Simulation summary

Calculations on GaBAsSb (space group Pmm2) with DFT-LDA yield an E<sub>form</sub> of 0.17 eV atom⁻¹.

Calculations on HgVAl4Se8 (space group F-43m) with PET-OMat-S (machine-learned potential) yield an E<sub>form</sub> of -0.64 eV atom⁻¹.

With r2SCAN meta-GGA, we obtain for SiCO<sub>4</sub> (space group P2<sub>1</sub>) an E<sub>form</sub> of -1.95 eV atom⁻¹.

With revPBE, we obtain for In<sub>2</sub>Ga<sub>2</sub>AsSb<sub>3</sub> (space group R3m) an E<sub>form</sub> of -0.19 eV atom⁻¹.